Sm4Si2O7Se3 (I4_1/amd, no. 141) by r2SCANh, of the electrons alone, at long wavelengths → birefringence δ 0.015, RI 2.244
LaNbO4 (I41/a) by r2SCAN, of the electrons alone, at long wavelengths → birefringence δ 0.049, RI 2.081; vs measured: LaNbO4 (C2/c): refractive index 2.087 (at 589 nm, least principal value)
AgPa3N4S2 (R3m) by HSE06, of the electrons alone, at long wavelengths → birefringence δ 0.025, RI 2.839
FeAlF5 (Immm, no. 71) by HSE06, on the structure from r2SCAN+U, of the electrons alone, at long wavelengths → birefringence δ 0.007, RI 1.437
RbHf6(CN2)2F21 (C2/m) by r2SCANh, of the electrons alone, at long wavelengths → birefringence δ 0.310, RI 1.551
Cs3TaNb2O6F6 (Pc, no. 7) by r2SCAN, of the electrons alone, at long wavelengths → birefringence δ 0.294, RI 1.827
NaBiSe2 (R-3m, no. 166) by r2SCAN, of the electrons alone, at long wavelengths → birefringence δ 0.853, RI 3.032
Li2Zr3Pt2AuIn3 (I-4m2, no. 119) by HSEsol, of the electrons alone, at long wavelengths → birefringence δ 0.023, RI 4.075
BeGa2O4 (R-3, no. 148) by r2SCAN, of the electrons alone, at long wavelengths → birefringence δ 0.025, RI 1.770
LaAl2N3 (Cmc21) by r2SCAN, of the electrons alone, at long wavelengths → birefringence δ 0.099, RI 2.383
BSO4F (P3) by r2SCAN, of the electrons alone, at long wavelengths → birefringence δ 0.094, RI 1.464
Mg2TaCu3As4 (P-42m, no. 111) by HSEsol, of the electrons alone, at long wavelengths → birefringence δ 0.172, RI 2.999
Ag2AlBO4 (I-4) by B3LYP, of the electrons alone, at long wavelengths → birefringence δ 0.018, RI 1.955
CaScTaNbO3N3 (R3, no. 146) by HSE06, of the electrons alone, at long wavelengths → birefringence δ 0.263, RI 2.575
baria (P6_3/mmc, no. 194) by r2SCAN, of the electrons alone, at long wavelengths → birefringence δ 0.016, RI 1.855; vs measured: BaO (cubic, Fm-3m): refractive index 1.9841 (single crystal, at 589 nm, 298 K)
AgIn3Sb2Te2 (P-4m2, no. 115) by HSEsol, of the electrons alone, at long wavelengths → birefringence δ 0.064, RI 3.371
potassium metaniobate (Cc, no. 9) by r2SCAN, of the electrons alone, at long wavelengths → birefringence δ 0.030, RI 2.085; vs measured: KNbO3 (Amm2): size of the birefringence 0.1478 (single crystal), refractive index 2.33 (at 633 nm)
Na2BiSbSe4 (C2, no. 5) by r2SCAN, of the electrons alone, at long wavelengths → birefringence δ 0.636, RI 3.184
LaAlN2 (Pna21) by r2SCAN, of the electrons alone, at long wavelengths → birefringence δ 0.140, RI 2.515
SrCuBSe3 (P6_3/m, no. 176) by HSE06, of the electrons alone, at long wavelengths → birefringence δ 0.487, RI 2.160
Cs2SnI2Cl4 (I4/mmm) by HSEsol, of the electrons alone, at long wavelengths → birefringence δ 0.099, RI 1.790
Ca2Zr7O16 (R-3) by r2SCAN, of the electrons alone, at long wavelengths → birefringence δ 0.029, RI 2.116
BaPbTi2O6 (P3m1, no. 156) by r2SCANh, of the electrons alone, at long wavelengths → birefringence δ 0.084, RI 2.355
ordered PbZr0.75Ti0.25O3 (Pm, no. 6) by r2SCANh, of the electrons alone, at long wavelengths → birefringence δ 0.066, RI 2.307
PTeI (R3m, no. 160) by HSE06+D3, of the electrons alone, at long wavelengths → birefringence δ 1.476, RI 4.191
Al6O3(PO4)4 (C2) by r2SCAN, of the electrons alone, at long wavelengths → birefringence δ 0.009, RI 1.534
BeAlBS4 (I-4) by r2SCAN, of the electrons alone, at long wavelengths → birefringence δ 0.023, RI 2.264
Cu2Hg3Ga2S2Cl6 (P-1, no. 2) by HSEsol, of the electrons alone, at long wavelengths → birefringence δ 0.451, RI 1.938
Li2Sn2TeSe2 (R-3m, no. 166) by r2SCANh, of the electrons alone, at long wavelengths → birefringence δ 0.655, RI 3.546
silicon(IV) oxide (P-42_1m, no. 113) by r2SCAN, of the electrons alone, at long wavelengths → birefringence δ 0.016, RI 1.353; vs measured: SiO2 (amorphous, fused quartz): refractive index 1.46 (visible); SiO2 (phase not stated): size of the birefringence 0.009
BiO2 (C2/c) by r2SCAN, of the electrons alone, at long wavelengths → birefringence δ 0.175, RI 2.508
YAl2N3 (Cmc2_1, no. 36) by r2SCAN, of the electrons alone, at long wavelengths → birefringence δ 0.028, RI 2.248